DFT results

Compound, Symmetry, System, Functional, Remark, Result, experiment
HgMg2ZnTe4, Pmm2, -, HSE, -, unit-cell edge length a 4.527 Å; b-axis length 9.061 Å; unit-cell edge length c 6.407 Å; density 5.213 g/cm^3; nearest-neighbor distance averaged over all atoms 2.736 Å, -
BaLi2HfSe4, I-42m, -, HSE, -, volume per atom 27.2 Å³/atom, -
PdNi2Si6, I4/mmm, -, r²SCAN, -, formation energy per atom -0.27 eV per atom, -
Mn5C3, I4/mcm, -, GGA-PBEsol, -, volume per atom 8.0 Å³/atom, -
HfSiO4, F-43m, -1.2% axial strain in the [110] direction, AM05, -, calculated electronic band gap 5.38 eV, unstrained HfSiO4 (amorphous): band gap 6.0 eV
W4CuAgGa2, Pm, -, optPBE-vdW, -, density of electronic states g(E) within roughly 0.2 eV on either side of the Fermi level 0.462 states/eV per atom, -
Bi2SbS4, Imma, -, optB86b-vdW, -, density of electronic states g(E) within roughly 0.4 eV on either side of the Fermi level 0.337 states/eV per atom, -
4H-Ag, -, -3% axial strain in the [0001] direction, revTPSS, "doubtful: the k-mesh, or the interpolation on it, may be too coarse", strain energy E_s 7.993 meV atom⁻¹; axial stress under uniaxial loading (tensile positive) -4.357 GPa, -
Ti2Rh, I4/mmm, -1.5% axial strain in the [001] direction, r²SCAN, -, unit-cell edge length a 3.063 Å; unit-cell edge length c 9.663 Å; density 7.278 g/cm^3; nearest-neighbor distance averaged over all atoms 2.671 Å; shortest Rh–neighbor distance in the first coordination shell 2.671 Å; longest Rh bond length in the first coordination shell 2.671 Å, "unstrained Ti2Rh (MoSi2 type, I4/mmm): a = 3.078, c = 9.882 Å; unstrained Ti2Rh (phase not stated): density 6.76 g/cm³"
W3S2Se2Te2, P3m1, -, TASK, doubtful: the smearing may have much effect on the result, calculated electronic band gap 0.00 eV, -
Np2Rh2In, P4/mbm, -, rVV10, -, net spin moment 1.40 Bohr magnetons per atom, -
Ca2MoO4, Cmce, P = 8 GPa, r²SCAN, doubtful: two programs disagree under PBEsol, 589 nm reflectivity 0.437 %; optical constant n at 589 nm 1.063, -
CoNi2Al3, P4/mmm, fixed CoNi2Ga3 cell, SevenNet-0 (machine-learned potential), -, Voigt–Reuss–Hill shear modulus 43.61 GPa; Young's modulus (Voigt–Reuss–Hill average) 119.5 GPa; c11 174.4 GPa; c12 138.0 GPa; c13 138.8 GPa; c33 199.3 GPa, -
SiC, P3m1, -1% equibiaxial strain in (11-20), GW (G0W0@r²SCAN), -, calculated lowest direct bandgap 4.034 eV, "unstrained SiC (3C, F-43m): smallest direct gap 6.0 eV (298 K)"
Cu2HfS2Se, C2/m, -, r²SCAN, -, conduction-band effective mass 0.77 m0, -
Nb3V3Fe2, C2/m, -, PET-OMat-S (machine-learned potential), -, θ_D from elastic constants 382.9 K, -